Computed values

With r²SCAN, we obtain for V_Ga near the interface of Si₃N₄ on the polar faces of Al₀.₂₅Ga₀.₇₅N (3.9 Å into the Al₀.₂₅Ga₀.₇₅N from interface 2 (N-face (0001̄) Al₀.₂₅Ga₀.₇₅N against Si₃N₄), site bonded to 4 N) (remark: one site in one model; one charge is only metastable; the defect moves or rebonds away from this site; the same calculation in HSE06 missed its lab check) an E(+2/+1) − EV, with EV of Al₀.₂₅Ga₀.₇₅N of -0.28 eV.